DFT results

At the PET-MAD-S 1.6 (machine-learned potential) level, the (110) surface of B2 AgSc (space group Pm-3m) (9.6 Å film) shows an E_surf of 1.3 J/m^2. At the MACE-MPA-0 (machine-learned potential) level, Ni2GeSi (space group Pmc2_1) shows a min. optical phonon freq. at Γ (imag. as negative) of 121.4 cm^-1. According to LDA, the (110) facet of GeSiO4 (space group I4_1md) (d_slab = 6.5 Å) has an ionization potential of 8.8 eV. At the PBE level, the (111) facet of L12 MnNi3 (d_slab = 4.1 Å) shows an E_surf of 2.0 J/m^2. According to HSE06@PBE, a nanosheet of Cd2AsPSe6 (space group R3) (4-layer-thick film) has a CBM depth below vacuum of 4.7 eV. At the LDA level, a neutral N vacancy (V_N) (next to 3 Ga and 1 In) in InGaN2 (space group P3m1) (pure-element reservoirs, 36-atom supercell) (remark: doubtful: it includes the strain energy of another functional's geometry) shows a formation enthalpy of 3.0 eV. According to LDA, the (11-20) facet of NaBiS2 (space group R-3m) (d_slab = 4.0 Å) has a CBM depth below vacuum of 2.8 eV. At the SCAN level, a nanosheet of 3R-MoSSe (space group R3m) (1 ML) shows a calculated smallest direct gap of 1.785 eV. According to PBEsol, the (11-20) surface of CdZnSe2 (space group P3m1) (8.3 Å film) has an ionization potential of 5.8 eV. At the PBEsol level, Pt3Au (space group C2/c) shows a V/N of 15 Å³/atom. At the r2SCAN level, HfZrC (space group Pmn2_1) (remark: doubtful: it includes the strain energy of another functional's geometry) shows a formation energy from the elements of -0.7 eV/atom. According to PBEsol, In2Ga2AlAs5 (space group Cm) has a lattice parameter a of 21.49 Å, a cell length b of 4.128 Å, a lattice parameter c of 5.830 Å, a crystal density of 5.139 g/cm^3, an average nearest-neighbor distance of 2.490 Å and a conventional unit-cell parameter β of 105.7 deg. At the r2SCAN level, HfSnGe2Si4O16 (space group C2) shows a calculated E_g of 4.3 eV. At the PBEsol level, the (001) facet of TiNiSi (space group P4/nmm) (d_slab = 12.4 Å) shows a DOS within ~0.2 eV of E_F of 0.564 states/eV per atom. According to r2SCAN+rVV10, the (001) facet of high-temperature clinoenstatite (MgSiO3) (space group C2/c) (d_slab = 9.8 Å) has a CBM depth below vacuum of 2.7 eV. At the MACE-MPA-0 (machine-learned potential) level, Co5Pt4Pd (space group P4/mmm) shows a bulk modulus of 223 GPa. According to PBE, a neutral Ti vacancy (next to 3 Ti, 12 W and 1 Zr) in HfZrTi2W8 (space group P3m1) (36-atom cell) has a DOS within ~0.4 eV of E_F of 0.736 states/eV per atom. According to PBE, a neutral Sc vacancy (V_Sc) in Y3ScCu4 (space group Im-3m) (pure-element reservoirs, 32-atom supercell) has a formation enthalpy of 1.8 eV. According to LDA, the (11-20) surface of YTaC2 (space group R-3m) (6.5 Å film) has a work function of 3.3 eV. At the HSE06@PBE level, Bi substituting for Cd (Bi_Cd) in K2CdSiSe4 (space group I-4) (on 1 of 4 sublattice sites) shows a net magnetic moment of the simulation cell (spin only) of 1 μ_B and a maximum spin magnetic moment on a single atom of 0.238 μ_B. According to LDA, Mg substituting for Ag (Mg_Ag) in AgAl6 (space group C2/m) (on 1 of 4 sublattice sites) (remark: doubtful: it includes the strain energy of another functional's geometry) has a substitutional energy of 0.0 eV. According to PBE, Hf3TiO8 (space group Immm) has a static dielectric constant κ of 68. At the SCAN level, K2MoO4 (space group C2/m) shows a calculated E_g of 4.7 eV. According to PET-MAD-S 1.6 (machine-learned potential), a neutral C vacancy (V_C) (next to 3 Si and 1 Sn) in GeSi2C2Sn (space group Cm) (pure-element reservoirs, 36-atom supercell) has a formation enthalpy of 1.8 eV. According to rev-vdW-DF2, a neutral Pd vacancy (V_Pd) in PdTe2 (space group Pa-3) (24-atom host supercell) has an average outward movement of the atoms coordinating the defect site of -0.043 Å and a largest displacement magnitude among host-lattice atoms of 0.062 Å. At the PBEsol level, a (100) thin film of InSb (~12 Å thick) shows a DOS within ~0.2 eV of E_F of 0.403 states/eV per atom. At the revPBE level, the (010) facet of MnP-type PtGe (d_slab = 9.2 Å) shows a DOS within ~0.2 eV of E_F of 0.453 states/eV per atom. According to r2SCAN+D3(BJ), a nanosheet of ZrTiSe4 (space group P2/m) (4-layer-thick film) has a work function of 5.4 eV. According to PBE, the (010) facet of Zr6CN5 (space group Cmmm) (d_slab = 6.9 Å) (remark: doubtful: it includes the strain energy of another functional's geometry) has an E_surf of 1.3 J/m^2. At the r2SCAN+rVV10 level, the (001) facet of HfMoN2O2 (space group C2/m) (d_slab = 13.0 Å) shows an ionization potential of 7.3 eV. According to PBEsol, the (100) surface of Ga3Al2PSb4 (space group Imm2) (8.5 Å film) has a calculated smallest direct gap of 0.338 eV. At the LDA (VWN) level, Sn substituting for Bi in a sheet of MnBi2Te4 (25% Sn) shows a net magnetic moment of the simulation cell (spin only) of 9.078 μ_B and a maximum spin magnetic moment on a single atom of 4.225 μ_B.